Relaxed structures from a DFT study of Rh at the Σ5 (310)[001] symmetric tilt grain boundary in fcc Cu

They can include metastable forms and reference structures, such as a clean host or a free molecule. Learned potentials proposed many of the starting structures, and made any amorphous part.

A periodic cell (Cu159Rh), relaxed in r2SCAN with the first 24 atoms held:
160
Lattice="7.1513 5.6536 0 -7.1513 5.6536 0 0 0 23.2678" pbc="T T T"
Cu 0.894 0.896 0
Cu -4.469 4.713 0
Cu -0.894 4.713 0
Cu 2.682 4.714 0
Cu -2.682 6.549 0
Cu 0.894 6.549 0
Cu 4.47 6.549 0
Cu -0.894 10.367 0
Cu -2.681 3.13 1.147
Cu 0.894 3.131 1.147
Cu -2.682 8.784 1.147
Cu 0.894 8.784 1.147
Cu -0.894 1.404 1.563
Cu -4.469 7.059 1.563
Cu -0.894 7.058 1.563
Cu 2.682 7.058 1.563
Cu -0.894 1.404 21.704
Cu -4.469 7.059 21.704
Cu -0.894 7.058 21.704
Cu 2.682 7.058 21.704
Cu -2.681 3.13 22.12
Cu 0.894 3.131 22.12
Cu -2.682 8.784 22.12
Cu 0.894 8.784 22.12
Cu -6.254 5.358 2.096
Cu -2.682 5.357 2.098
Cu 0.893 5.357 2.098
Cu 4.468 5.357 2.097
Cu -4.468 3.697 2.703
Cu -0.893 3.696 2.704
Cu 2.681 3.697 2.704
Cu -0.893 9.352 2.701
Cu 0.895 1.956 3.286
Cu -2.68 7.61 3.287
Cu 0.892 7.609 3.287
Cu 4.469 7.61 3.286
Cu -4.467 5.935 3.825
Cu -0.893 5.932 3.825
Cu 2.68 5.935 3.826
Cu 6.259 5.936 3.82
Cu -2.68 4.242 4.387
Cu 0.892 4.242 4.387
Cu 4.469 4.244 4.382
Cu 0.896 9.897 4.382
Cu -0.892 2.543 4.968
Cu 2.684 2.544 4.965
Cu -0.892 8.198 4.966
Cu 2.682 8.197 4.965
Cu 0.895 0.847 5.529
Cu -2.679 6.499 5.535
Cu 0.892 6.499 5.535
Cu 4.47 6.5 5.529
Cu -4.466 4.81 6.083
Cu -0.892 4.809 6.091
Cu 2.68 4.811 6.083
Cu -0.891 10.47 6.073
Cu -2.683 8.771 6.645
Cu 0.897 8.77 6.646
Cu -2.68 3.107 6.653
Cu 0.895 3.107 6.653
Cu -0.891 1.409 7.238
Cu -4.465 7.069 7.231
Cu -0.893 7.069 7.232
Cu 2.682 7.069 7.232
Cu -6.247 5.385 7.786
Cu -2.684 5.367 7.793
Cu 0.899 5.367 7.793
Cu 4.465 5.385 7.784
Cu -4.462 3.697 8.337
Cu -0.891 3.679 8.333
Cu 2.681 3.699 8.336
Cu -0.891 9.377 8.301
Cu 0.908 1.959 8.932
Cu -2.689 7.612 8.897
Cu 0.904 7.609 8.9
Cu 4.463 7.611 8.932
Cu -0.893 5.898 9.488
Cu -4.465 5.951 9.527
Cu 2.684 5.951 9.527
Cu 6.262 5.961 9.521
Cu 4.472 4.275 10.041
Cu 0.9 9.924 10.042
Cu -2.688 4.24 10.075
Cu 0.907 4.241 10.075
Cu -0.89 2.528 10.485
Cu 2.714 2.525 10.489
Rh -0.894 8.155 10.529
Cu 2.659 8.177 10.49
Cu 0.907 0.966 11.626
Cu -4.485 4.757 11.634
Cu -0.889 4.778 11.625
Cu 2.708 4.757 11.633
Cu 4.467 6.62 11.632
Cu -0.888 10.461 11.645
Cu -2.711 6.579 11.712
Cu 0.933 6.578 11.709
Cu -0.888 2.53 12.779
Cu 2.684 2.529 12.788
Cu 2.688 8.184 12.789
Cu -0.886 8.187 12.873
Cu -2.681 4.252 13.193
Cu 0.904 4.253 13.192
Cu 4.484 4.253 13.213
Cu 0.891 9.907 13.214
Cu -4.474 5.948 13.74
Cu -0.889 5.941 13.746
Cu 2.694 5.949 13.739
Cu 6.263 5.964 13.755
Cu 0.9 1.964 14.348
Cu 4.474 7.617 14.346
Cu -2.691 7.609 14.362
Cu 0.914 7.61 14.364
Cu -4.465 3.7 14.934
Cu -0.889 3.698 14.924
Cu 2.687 3.7 14.933
Cu -0.889 9.366 14.969
Cu -6.252 5.378 15.477
Cu -2.678 5.372 15.469
Cu 0.9 5.372 15.469
Cu 4.474 5.379 15.476
Cu -0.891 1.418 16.036
Cu -4.469 7.066 16.037
Cu -0.89 7.067 16.028
Cu 2.69 7.065 16.037
Cu -2.676 3.113 16.613
Cu 0.896 3.113 16.613
Cu -2.682 8.767 16.62
Cu 0.902 8.767 16.621
Cu -4.464 4.811 17.182
Cu -0.891 4.812 17.178
Cu 2.683 4.811 17.181
Cu -0.892 10.472 17.194
Cu 0.898 0.846 17.736
Cu -2.676 6.499 17.732
Cu 0.896 6.498 17.732
Cu 4.472 6.5 17.736
Cu -0.892 2.546 18.303
Cu 2.683 2.545 18.301
Cu -0.892 8.199 18.299
Cu 2.686 8.199 18.302
Cu -2.678 4.243 18.881
Cu 0.894 4.243 18.88
Cu 4.47 4.244 18.883
Cu 0.897 9.898 18.883
Cu -4.466 5.934 19.442
Cu -0.892 5.935 19.442
Cu 2.682 5.934 19.442
Cu 6.259 5.936 19.447
Cu 0.896 1.957 19.98
Cu -2.68 7.61 19.979
Cu 0.895 7.611 19.979
Cu 4.471 7.61 19.98
Cu -4.468 3.697 20.565
Cu -0.893 3.699 20.566
Cu 2.682 3.697 20.565
Cu -0.894 9.351 20.565
Cu -6.256 5.358 21.17
Cu -2.68 5.358 21.17
Cu 0.895 5.359 21.169
Cu 4.47 5.358 21.17

A periodic cell (Cu159Rh), relaxed in r2SCAN with the first 24 atoms held:
160
Lattice="7.1513 5.6536 0 -7.1513 5.6536 0 0 0 23.2678" pbc="T T T"
Cu 0.894 0.896 0
Cu -4.469 4.713 0
Cu -0.894 4.713 0
Cu 2.682 4.714 0
Cu -2.682 6.549 0
Cu 0.894 6.549 0
Cu 4.47 6.549 0
Cu -0.894 10.367 0
Cu -2.681 3.13 1.147
Cu 0.894 3.131 1.147
Cu -2.682 8.784 1.147
Cu 0.894 8.784 1.147
Cu -0.894 1.404 1.563
Cu -4.469 7.059 1.563
Cu -0.894 7.058 1.563
Cu 2.682 7.058 1.563
Cu -0.894 1.404 21.704
Cu -4.469 7.059 21.704
Cu -0.894 7.058 21.704
Cu 2.682 7.058 21.704
Cu -2.681 3.13 22.12
Cu 0.894 3.131 22.12
Cu -2.682 8.784 22.12
Cu 0.894 8.784 22.12
Cu -6.257 5.357 2.096
Cu -2.682 5.358 2.097
Cu 0.894 5.358 2.097
Cu 4.469 5.356 2.096
Cu -4.469 3.698 2.701
Cu -0.893 3.699 2.699
Cu 2.682 3.698 2.702
Cu -0.894 9.351 2.703
Cu 0.897 1.956 3.283
Cu -2.681 7.611 3.287
Cu 0.893 7.611 3.287
Cu 4.468 7.609 3.284
Cu -4.466 5.934 3.824
Cu -0.893 5.933 3.825
Cu 2.68 5.934 3.824
Cu 6.259 5.935 3.824
Cu -2.679 4.242 4.383
Cu 0.894 4.242 4.383
Cu 4.47 4.244 4.385
Cu 0.896 9.897 4.384
Cu -0.891 2.547 4.956
Cu 2.685 2.546 4.966
Cu -0.892 8.199 4.967
Cu 2.682 8.2 4.966
Cu 0.9 0.848 5.525
Cu -2.677 6.499 5.533
Cu 0.892 6.499 5.532
Cu 4.467 6.501 5.525
Cu -4.461 4.812 6.083
Cu -0.891 4.809 6.089
Cu 2.678 4.812 6.082
Cu -0.891 10.467 6.083
Cu -2.676 3.112 6.647
Cu 0.892 3.112 6.649
Cu -2.68 8.768 6.65
Cu 0.895 8.768 6.651
Cu -0.891 1.422 7.213
Cu -4.46 7.069 7.231
Cu -0.89 7.068 7.236
Cu 2.677 7.069 7.231
Cu -6.242 5.383 7.774
Cu -2.671 5.375 7.797
Cu 0.89 5.374 7.797
Cu 4.46 5.384 7.774
Cu -4.454 3.699 8.326
Cu -0.89 3.692 8.344
Cu 2.675 3.7 8.326
Cu -0.892 9.354 8.327
Cu 0.907 1.964 8.916
Cu -2.673 7.615 8.915
Cu 0.892 7.614 8.917
Cu 4.464 7.617 8.911
Cu 6.261 5.969 9.446
Cu -0.89 5.948 9.534
Cu -4.446 5.957 9.526
Cu 2.666 5.956 9.525
Cu 4.448 4.261 10.008
Cu 0.925 9.911 10.004
Cu -2.679 4.246 10.072
Cu 0.899 4.244 10.072
Cu -0.893 2.5 10.484
Cu 2.701 2.531 10.482
Cu -0.892 8.175 10.481
Cu 2.678 8.182 10.482
Cu 0.962 0.992 11.622
Cu -0.889 4.743 11.632
Cu -4.485 4.757 11.632
Cu 2.704 4.758 11.632
Cu -2.681 6.577 11.636
Cu 0.9 6.577 11.634
Cu 4.414 6.64 11.643
Rh -0.885 10.467 11.633
Cu -0.888 2.5 12.782
Cu 2.694 2.53 12.785
Cu -0.887 8.177 12.787
Cu 2.675 8.185 12.786
Cu -2.679 4.246 13.193
Cu 0.9 4.245 13.193
Cu 4.447 4.258 13.256
Cu 0.926 9.914 13.259
Cu -0.889 5.949 13.731
Cu -4.449 5.956 13.74
Cu 2.665 5.956 13.741
Cu 6.258 5.968 13.822
Cu -2.672 7.614 14.347
Cu 0.906 1.964 14.354
Cu 0.893 7.616 14.351
Cu 4.465 7.62 14.354
Cu -4.455 3.701 14.941
Cu -0.891 3.693 14.922
Cu 2.673 3.699 14.94
Cu -0.891 9.354 14.94
Cu -6.242 5.383 15.492
Cu -2.671 5.375 15.468
Cu 0.89 5.375 15.468
Cu 4.458 5.382 15.492
Cu -4.46 7.069 16.035
Cu -0.891 7.068 16.03
Cu 2.678 7.07 16.037
Cu -0.892 1.423 16.055
Cu -2.675 3.114 16.619
Cu 0.892 3.114 16.619
Cu -2.679 8.767 16.614
Cu 0.897 8.768 16.616
Cu -4.461 4.813 17.186
Cu -0.893 4.811 17.178
Cu 2.677 4.812 17.184
Cu -0.893 10.467 17.184
Cu 0.9 0.848 17.74
Cu -2.676 6.499 17.733
Cu 0.893 6.499 17.733
Cu 4.468 6.501 17.74
Cu -0.893 2.547 18.312
Cu 2.684 2.546 18.301
Cu -0.892 8.198 18.299
Cu 2.683 8.2 18.302
Cu -2.679 4.243 18.885
Cu 0.894 4.243 18.884
Cu 4.471 4.244 18.881
Cu 0.895 9.898 18.881
Cu -4.467 5.934 19.444
Cu -0.893 5.934 19.442
Cu 2.68 5.934 19.443
Cu 6.258 5.935 19.443
Cu 0.896 1.956 19.983
Cu -2.68 7.611 19.979
Cu 0.895 7.611 19.979
Cu 4.469 7.61 19.983
Cu -4.47 3.697 20.567
Cu -0.893 3.7 20.57
Cu 2.682 3.697 20.566
Cu -0.894 9.351 20.564
Cu -6.256 5.357 21.17
Cu -2.681 5.359 21.17
Cu 0.896 5.359 21.17
Cu 4.471 5.357 21.17

A slab (Cu159Rh), relaxed in r2SCAN with the first 24 atoms held:
160
Lattice="7.1513 5.6536 0 -7.1513 5.6536 0 0 0 35.08" pbc="T T F"
Cu -0.896 1.426 16.55
Cu -4.472 7.081 16.55
Cu -0.896 7.08 16.55
Cu 2.679 7.08 16.55
Cu -2.684 3.153 16.962
Cu 0.891 3.153 16.962
Cu -2.684 8.807 16.962
Cu 0.891 8.807 16.962
Cu 0.891 0.918 18.105
Cu -4.472 4.739 18.09
Cu -0.896 4.739 18.09
Cu 2.679 4.74 18.09
Cu -2.684 6.572 18.105
Cu 0.891 6.572 18.105
Cu 4.467 6.572 18.105
Cu -0.896 10.393 18.09
Cu -2.684 3.146 19.253
Cu 0.891 3.147 19.253
Cu -2.684 8.8 19.253
Cu 0.891 8.8 19.253
Cu -0.896 1.416 19.671
Cu -4.472 7.071 19.671
Cu -0.896 7.07 19.671
Cu 2.679 7.07 19.671
Cu -4.465 4.873 6.495
Cu -0.89 4.873 6.497
Cu 2.686 4.874 6.495
Cu -0.89 10.527 6.496
Cu 0.899 0.874 7
Cu -2.678 6.527 7
Cu 0.899 6.527 6.999
Cu 4.474 6.527 6.999
Cu -0.89 2.56 7.477
Cu 2.686 2.561 7.476
Cu -0.89 8.214 7.476
Cu 2.686 8.214 7.475
Cu -2.678 4.226 8.012
Cu 0.899 4.227 8.011
Cu 4.473 4.227 8.011
Cu 0.898 9.88 8.011
Cu -4.466 5.981 8.634
Cu -0.89 5.981 8.635
Cu 2.685 5.981 8.634
Cu 6.261 5.981 8.635
Cu 0.897 2.027 9.192
Cu -2.679 7.681 9.192
Cu 0.897 7.681 9.192
Cu 4.472 7.681 9.192
Cu -4.467 3.71 9.75
Cu -0.891 3.71 9.75
Cu 2.684 3.71 9.75
Cu -0.891 9.363 9.749
Cu -6.255 5.392 10.311
Cu -2.68 5.392 10.311
Cu 0.897 5.392 10.311
Cu 4.472 5.392 10.311
Cu -0.892 1.436 10.883
Cu -4.467 7.09 10.883
Cu -0.892 7.09 10.883
Cu 2.684 7.09 10.883
Cu -2.68 3.132 11.453
Cu 0.896 3.132 11.453
Cu -2.68 8.786 11.453
Cu 0.895 8.786 11.453
Cu -4.468 4.827 12.017
Cu -0.892 4.827 12.017
Cu 2.684 4.827 12.017
Cu -0.892 10.481 12.016
Cu 0.895 0.862 12.577
Cu -2.681 6.516 12.578
Cu 0.896 6.516 12.577
Cu 4.471 6.516 12.577
Cu -0.893 2.562 13.144
Cu 2.683 2.562 13.144
Cu -0.893 8.216 13.144
Cu 2.682 8.215 13.143
Cu -2.683 4.261 13.717
Cu 0.894 4.261 13.718
Cu 4.47 4.261 13.719
Cu 0.893 9.914 13.718
Cu -4.472 5.954 14.284
Cu -0.895 5.955 14.283
Cu 2.681 5.954 14.285
Cu 6.256 5.954 14.284
Cu 0.892 1.977 14.824
Cu -2.684 7.63 14.824
Cu 0.892 7.63 14.824
Cu 4.468 7.631 14.824
Cu -4.472 3.717 15.403
Cu -0.896 3.718 15.402
Cu 2.68 3.718 15.404
Cu -0.896 9.371 15.404
Cu -6.259 5.379 16.005
Cu -2.683 5.379 16.005
Cu 0.892 5.379 16.005
Cu 4.468 5.379 16.005
Cu -6.26 5.373 20.198
Cu -2.684 5.374 20.199
Cu 0.89 5.374 20.199
Cu 4.467 5.373 20.198
Cu -4.472 3.714 20.801
Cu -0.896 3.713 20.804
Cu 2.679 3.714 20.8
Cu -0.896 9.366 20.806
Cu 0.891 1.971 21.393
Cu -2.681 7.626 21.396
Cu 0.891 7.626 21.396
Cu 4.47 7.625 21.393
Cu -4.469 5.946 21.931
Cu -0.894 5.947 21.934
Cu 2.68 5.946 21.931
Cu 6.257 5.947 21.932
Cu -2.681 4.257 22.487
Cu 0.892 4.256 22.487
Cu 4.468 4.259 22.486
Cu 0.895 9.914 22.486
Cu -0.894 2.559 23.073
Cu 2.68 2.562 23.065
Cu -0.894 8.218 23.075
Cu 2.684 8.217 23.064
Cu 0.897 0.866 23.639
Cu -2.683 6.513 23.638
Cu 0.894 6.514 23.637
Cu 4.465 6.519 23.639
Cu -4.468 4.824 24.197
Cu -0.893 4.821 24.196
Cu 2.677 4.825 24.195
Cu -0.894 10.489 24.186
Cu -2.684 3.13 24.767
Cu 0.896 3.129 24.767
Cu -2.698 8.782 24.752
Cu 0.907 8.78 24.754
Cu -0.893 1.444 25.342
Cu -4.468 7.1 25.338
Cu -0.894 7.073 25.331
Cu 2.682 7.1 25.337
Cu -6.241 5.427 25.897
Cu -2.688 5.413 25.896
Cu 0.902 5.413 25.896
Cu 4.456 5.429 25.898
Cu -0.891 3.722 26.446
Cu -4.47 3.714 26.452
Cu 2.686 3.713 26.452
Rh -0.892 9.367 26.503
Cu 0.894 1.973 27.069
Cu -2.691 7.601 27.096
Cu 0.91 7.601 27.095
Cu 4.475 7.628 27.069
Cu -0.891 5.937 27.613
Cu -4.469 5.951 27.618
Cu 2.687 5.95 27.62
Cu 6.258 5.984 27.642
Cu -2.688 4.274 28.09
Cu 0.907 4.272 28.09
Cu 4.431 4.265 28.136
Cu 0.937 9.921 28.134
Cu -0.892 2.639 28.593
Cu 2.66 2.603 28.597
Cu 2.709 8.259 28.597
Cu -0.89 8.215 28.665

A slab (Cu159Rh), relaxed in r2SCAN with the first 24 atoms held:
160
Lattice="7.1513 5.6536 0 -7.1513 5.6536 0 0 0 35.08" pbc="T T F"
Cu -0.896 1.426 16.55
Cu -4.472 7.081 16.55
Cu -0.896 7.08 16.55
Cu 2.679 7.08 16.55
Cu -2.684 3.153 16.962
Cu 0.891 3.153 16.962
Cu -2.684 8.807 16.962
Cu 0.891 8.807 16.962
Cu 0.891 0.918 18.105
Cu -4.472 4.739 18.09
Cu -0.896 4.739 18.09
Cu 2.679 4.74 18.09
Cu -2.684 6.572 18.105
Cu 0.891 6.572 18.105
Cu 4.467 6.572 18.105
Cu -0.896 10.393 18.09
Cu -2.684 3.146 19.253
Cu 0.891 3.147 19.253
Cu -2.684 8.8 19.253
Cu 0.891 8.8 19.253
Cu -0.896 1.416 19.671
Cu -4.472 7.071 19.671
Cu -0.896 7.07 19.671
Cu 2.679 7.07 19.671
Cu -4.466 4.873 6.496
Cu -0.89 4.874 6.497
Cu 2.685 4.874 6.497
Cu -0.89 10.527 6.497
Cu 0.898 0.873 7
Cu -2.678 6.527 7
Cu 0.898 6.527 7
Cu 4.474 6.527 7
Cu -0.89 2.56 7.477
Cu 2.685 2.561 7.477
Cu -0.89 8.214 7.477
Cu 2.686 8.214 7.476
Cu -2.678 4.227 8.012
Cu 0.897 4.227 8.012
Cu 4.473 4.226 8.012
Cu 0.898 9.88 8.012
Cu -4.466 5.981 8.635
Cu -0.891 5.981 8.635
Cu 2.685 5.981 8.636
Cu 6.26 5.981 8.635
Cu 0.896 2.027 9.193
Cu -2.679 7.681 9.193
Cu 0.897 7.681 9.193
Cu 4.472 7.681 9.192
Cu -4.468 3.71 9.75
Cu -0.892 3.71 9.75
Cu -0.892 9.363 9.75
Cu 2.683 3.71 9.75
Cu -6.256 5.392 10.312
Cu -2.68 5.392 10.312
Cu 0.896 5.393 10.312
Cu 4.471 5.392 10.312
Cu -0.892 1.436 10.884
Cu -4.468 7.09 10.883
Cu -0.892 7.09 10.883
Cu 2.684 7.09 10.884
Cu -2.681 3.132 11.453
Cu 0.895 3.132 11.454
Cu -2.68 8.786 11.453
Cu 0.895 8.786 11.454
Cu -4.468 4.827 12.017
Cu -0.893 4.827 12.017
Cu 2.683 4.827 12.018
Cu -0.892 10.48 12.017
Cu 0.895 0.862 12.578
Cu -2.681 6.516 12.578
Cu 0.894 6.515 12.578
Cu 4.47 6.516 12.578
Cu -0.894 2.562 13.145
Cu 2.682 2.561 13.145
Cu -0.894 8.215 13.144
Cu 2.682 8.216 13.145
Cu -2.683 4.261 13.718
Cu 0.893 4.261 13.719
Cu 4.469 4.26 13.718
Cu 0.893 9.914 13.719
Cu -4.472 5.954 14.285
Cu -0.895 5.954 14.285
Cu 2.68 5.954 14.284
Cu 6.255 5.954 14.284
Cu 0.892 1.977 14.824
Cu -2.684 7.63 14.825
Cu 0.892 7.631 14.824
Cu 4.468 7.631 14.825
Cu -4.472 3.718 15.403
Cu -0.896 3.718 15.404
Cu 2.679 3.718 15.403
Cu -0.896 9.371 15.403
Cu -6.26 5.379 16.005
Cu -2.684 5.379 16.005
Cu 0.893 5.379 16.006
Cu 4.468 5.379 16.005
Cu -6.26 5.372 20.2
Cu -2.685 5.374 20.202
Cu 0.891 5.372 20.2
Cu 4.468 5.373 20.202
Cu -4.47 3.714 20.802
Cu -0.897 3.712 20.803
Cu 2.681 3.712 20.805
Cu -0.898 9.365 20.807
Cu 0.894 1.969 21.393
Cu -2.683 7.624 21.397
Cu 0.891 7.622 21.393
Cu 4.468 7.627 21.389
Cu -4.469 5.943 21.936
Cu -0.895 5.942 21.934
Cu 2.681 5.947 21.929
Cu 6.257 5.946 21.93
Cu -2.682 4.254 22.495
Cu 0.896 4.256 22.488
Cu 4.469 4.257 22.497
Cu 0.893 9.91 22.488
Cu -0.89 2.564 23.067
Cu 2.682 2.557 23.07
Cu -0.894 8.21 23.07
Cu 2.677 8.217 23.066
Cu 0.896 0.859 23.639
Cu -2.682 6.508 23.642
Cu 0.89 6.512 23.639
Cu 4.468 6.533 23.619
Cu -4.475 4.819 24.204
Cu -0.888 4.819 24.204
Cu 2.671 4.821 24.188
Cu -0.886 10.474 24.19
Cu -2.681 3.132 24.771
Cu 0.9 3.129 24.767
Cu -2.684 8.755 24.77
Cu 0.888 8.783 24.766
Cu -0.873 1.465 25.337
Cu -4.475 7.084 25.344
Cu -0.886 7.084 25.343
Cu 2.664 7.12 25.338
Cu -6.268 5.408 25.904
Cu -2.68 5.412 25.9
Cu 0.907 5.409 25.903
Rh 4.472 5.423 25.928
Cu -4.474 3.721 26.456
Cu -0.883 3.72 26.456
Cu 2.672 3.685 26.468
Cu -0.88 9.337 26.469
Cu 0.896 1.958 27.083
Cu -2.678 7.587 27.097
Cu 0.899 7.612 27.084
Cu 4.474 7.655 27.108
Cu -4.486 5.939 27.62
Cu -0.872 5.94 27.621
Cu 2.667 5.958 27.65
Cu 6.279 5.959 27.65
Cu 4.473 4.205 28.138
Cu -2.678 4.281 28.094
Cu 0.911 4.257 28.101
Cu 0.884 9.911 28.102
Cu -0.876 2.629 28.607
Cu 2.679 2.574 28.617
Cu -0.884 8.228 28.617
Cu 2.672 8.283 28.605

A slab (Cu159Rh), relaxed in r2SCAN with the first 24 atoms held:
160
Lattice="7.1513 5.6536 0 -7.1513 5.6536 0 0 0 35.08" pbc="T T F"
Cu -0.896 1.426 16.55
Cu -4.472 7.081 16.55
Cu -0.896 7.08 16.55
Cu 2.679 7.08 16.55
Cu -2.684 3.153 16.962
Cu 0.891 3.153 16.962
Cu -2.684 8.807 16.962
Cu 0.891 8.807 16.962
Cu 0.891 0.918 18.105
Cu -4.472 4.739 18.09
Cu -0.896 4.739 18.09
Cu 2.679 4.74 18.09
Cu -2.684 6.572 18.105
Cu 0.891 6.572 18.105
Cu 4.467 6.572 18.105
Cu -0.896 10.393 18.09
Cu -2.684 3.146 19.253
Cu 0.891 3.147 19.253
Cu -2.684 8.8 19.253
Cu 0.891 8.8 19.253
Cu -0.896 1.416 19.671
Cu -4.472 7.071 19.671
Cu -0.896 7.07 19.671
Cu 2.679 7.07 19.671
Cu -4.466 4.874 6.497
Cu -0.89 4.874 6.497
Cu 2.685 4.873 6.496
Cu -0.89 10.527 6.497
Cu 0.898 0.874 7
Cu -2.678 6.527 7.001
Cu 0.898 6.527 7
Cu 4.473 6.527 7
Cu -0.89 2.561 7.476
Cu 2.685 2.561 7.477
Cu -0.89 8.214 7.477
Cu 2.685 8.214 7.477
Cu -2.678 4.227 8.012
Cu 0.898 4.227 8.012
Cu 4.473 4.227 8.012
Cu 0.897 9.881 8.012
Cu -4.467 5.982 8.636
Cu -0.891 5.981 8.635
Cu 2.685 5.981 8.635
Cu 6.26 5.982 8.635
Cu 0.896 2.028 9.193
Cu -2.679 7.682 9.193
Cu 0.896 7.681 9.193
Cu 4.472 7.681 9.192
Cu 2.683 3.71 9.75
Cu -0.892 9.364 9.75
Cu -4.468 3.71 9.75
Cu -0.892 3.71 9.75
Cu -6.256 5.393 10.312
Cu -2.68 5.393 10.312
Cu 0.896 5.393 10.312
Cu 4.471 5.393 10.312
Cu -0.892 1.436 10.883
Cu -4.468 7.09 10.884
Cu -0.892 7.09 10.883
Cu 2.684 7.09 10.883
Cu -2.681 3.133 11.453
Cu 0.895 3.133 11.454
Cu -2.681 8.786 11.454
Cu 0.895 8.786 11.453
Cu -4.468 4.827 12.017
Cu -0.893 4.827 12.017
Cu 2.683 4.827 12.018
Cu -0.893 10.481 12.018
Cu 0.894 0.862 12.578
Cu -2.681 6.516 12.578
Cu 0.894 6.516 12.578
Cu 4.47 6.516 12.578
Cu -0.894 2.562 13.144
Cu 2.682 2.562 13.145
Cu -0.893 8.215 13.144
Cu 2.682 8.216 13.144
Cu -2.683 4.261 13.718
Cu 0.893 4.261 13.718
Cu 4.469 4.261 13.719
Cu 0.893 9.914 13.717
Cu -4.472 5.954 14.285
Cu -0.896 5.954 14.285
Cu 2.68 5.954 14.285
Cu 6.255 5.954 14.284
Cu 0.891 1.977 14.824
Cu -2.684 7.631 14.824
Cu 0.892 7.631 14.824
Cu 4.467 7.631 14.825
Cu -4.472 3.718 15.404
Cu -0.896 3.718 15.403
Cu 2.679 3.718 15.404
Cu -0.896 9.371 15.404
Cu -6.259 5.379 16.005
Cu -2.684 5.379 16.005
Cu 0.892 5.379 16.005
Cu 4.468 5.379 16.006
Cu -6.262 5.373 20.201
Cu -2.685 5.372 20.2
Cu 0.892 5.374 20.201
Cu 4.467 5.372 20.2
Cu -4.472 3.713 20.802
Cu -0.897 3.713 20.801
Cu 2.68 3.711 20.804
Cu -0.896 9.364 20.805
Cu 0.893 1.969 21.392
Cu -2.683 7.622 21.394
Cu 0.893 7.623 21.393
Cu 4.469 7.625 21.394
Cu -4.469 5.945 21.933
Cu -0.894 5.945 21.933
Cu 2.685 5.945 21.932
Cu 6.254 5.944 21.932
Cu -2.682 4.257 22.491
Cu 0.894 4.256 22.486
Cu 4.469 4.251 22.492
Cu 0.893 9.909 22.487
Cu -0.895 2.559 23.065
Cu 2.682 2.559 23.07
Cu -0.895 8.212 23.071
Cu 2.683 8.213 23.065
Cu 0.891 0.86 23.634
Cu -2.682 6.514 23.64
Cu 0.896 6.513 23.634
Cu 4.469 6.511 23.641
Cu -4.472 4.819 24.194
Cu -0.892 4.82 24.193
Cu 2.682 4.823 24.196
Cu -0.895 10.477 24.196
Cu -2.681 3.121 24.763
Cu 0.892 3.128 24.759
Cu -2.682 8.787 24.767
Cu 0.895 8.78 24.761
Cu -0.892 1.442 25.335
Cu -4.484 7.089 25.329
Cu -0.879 7.086 25.33
Cu 2.683 7.096 25.335
Cu -6.262 5.412 25.891
Cu -2.68 5.387 25.884
Cu 0.902 5.412 25.891
Cu 4.471 5.418 25.903
Cu -4.47 3.712 26.445
Cu -0.888 3.712 26.446
Cu 2.674 3.723 26.453
Cu -0.88 9.377 26.452
Cu 0.893 1.965 27.068
Rh -2.677 7.606 27.122
Cu 0.902 7.619 27.069
Cu 4.473 7.622 27.08
Cu -4.503 5.933 27.625
Cu -0.852 5.932 27.628
Cu 2.682 5.957 27.613
Cu 6.262 5.956 27.612
Cu -2.679 4.281 28.087
Cu 0.9 4.261 28.09
Cu 4.473 4.289 28.109
Cu 0.897 9.916 28.089
Cu -0.888 2.619 28.59
Cu 2.632 2.611 28.64
Cu -0.836 8.268 28.64
Cu 2.683 8.272 28.591
